{"compound": "Ni-doped stepped Rh(211) (one dopant atom on the Rh site 2.2 Å below the surface)", "method": "RPBE on rescaled rev-vdW-DF2 geometries", "remark": "the same calculation in rev-vdW-DF2 missed its lab check on pure metals", "substitutional formation energy referenced to ferromagnetic solid Ni and to solid Rh [eV]": 0.05, "ΔE_seg (this site minus the equivalent site at 4.5 Å depth) [eV]": -0.14}
{"compound": "Si(110) surface with its remaining dangling bonds terminated by H", "system": "reaction SiHCl3(g) → SiCl3* + H* (dissociative adsorption) at two bonded surface atoms (bare Si and bare Si), 1.25 nm² surface cell", "method": "transition-state theory on r2SCAN+rVV10", "remark": "this method missed its lab check on barriers", "log10(rate/s⁻¹) per free site from the gas at 1 Torr, 400 °C": -0.8, "log10(rate/s⁻¹) per free site from the gas at 1 Torr, 600 °C": -0.3, "log10(rate/s⁻¹) per free site from the gas at 1 Torr, 800 °C": 0.0, "log10(rate/s⁻¹) per free site from the gas at 1 Torr, 1000 °C": 0.3, "base-10 logarithm of the rate constant (s⁻¹) at 400 °C, with the adsorbed state as the initial state": 7.7, "base-10 logarithm of the rate constant (s⁻¹) at 600 °C, with the adsorbed state as the initial state": 8.6}
{"compound": "Heusler YPd2Pb", "space_group": "Fm-3m", "system": "r2SCAN-optimized geometry", "method": "LAK + Boltzmann transport with a constant mean free path", "remark": "the same calculation in r2SCAN missed its lab check; the lattice has imaginary phonons at 295 K in one or more functionals", "normal Hall coefficient at 295 K (low field, negative for n-type conduction) [×10⁻¹⁰ m³/C]": 2.90}
{"compound": "bare AlN(10-10)", "system": "ordered monolayer of the thiol C12H26S (R-SH → RS* + H*, R = dodecyl, H* on a surface anion), 2.59 molecules per nm², 2 per cell", "method": "r2SCAN+rVV10 on rev-vdW-DF2 geometries", "remark": "not checked against measurements", "grafting energy per molecule from the vapour onto the ungrafted surface (favourable when negative) [eV]": -4.10}
{"compound": "an O vacancy with added Cl near the interface of amorphous HfO2 on amorphous In2O3", "system": "5.4 Å into the amorphous HfO2 from interface 1", "method": "HISS", "remark": "one site in one model; not checked against measurements", "energy released on binding a free Cl atom, with the defect in charge state +1 both before and after [eV]": 4.85}
{"compound": "reaction HCl* + O* → OH* + Cl* on Si-terminated Mo3Si(110)", "method": "harmonic transition-state theory on rev-vdW-DF2", "remark": "this method missed its lab check on barriers; no saddle was found on the path", "log10 of the forward reaction rate per site in s⁻¹ at unit coverages and 200 °C": 13.0, "log10 of the forward reaction rate per site in s⁻¹ at unit coverages and 300 °C": 13.1, "log10 of the forward reaction rate per site in s⁻¹ at unit coverages and 400 °C": 13.1, "log10 of the reverse rate coefficient in s⁻¹ per surface site at 300 °C, for unit coverages of the reacting species": 6.0}
{"compound": "OH-terminated amorphous SiO2 (4.1 OH nm⁻²)", "system": "etch step (*O)SiF3 + SF4(g) → *OSF3 + SiF4(g) (SF4 breaking the last Si-O back bond; once the site has reacted with 2 HF), at the silicon atom originally bound to fluorine at 1.56, 1.57 and 1.57 Å and to oxygen at 1.60 Å, with the 1.60 Å bond being cleaved, 1.45 nm² slab model", "method": "RPBE//r2SCAN+rVV10", "remark": "r2SCAN+rVV10 missed its lab check on barriers; one patch of a glass that a learned potential made; one site of one small amorphous model; the surface is metastable, as it has a lower form", "intrinsic activation barrier (referenced to the adsorbed reactants) [eV]": 1.01, "energy of the transition state with respect to the infinitely separated reactants [eV]": 1.09, "energy barrier for the reverse reaction, starting from an intermediate [eV]": -0.13}
{"compound": "P42/nmc-phase ZrO2 (tetragonal)", "system": "lattice-matched to the polar phase's (111) plane under -3% biaxial strain, in its own preferred orientation by energy", "method": "r2SCAN+rVV10", "remark": "not checked against measurements; the tetragonal cell is distorted, and is tetragonal only on average", "tr(ε∞)/3": 4.88}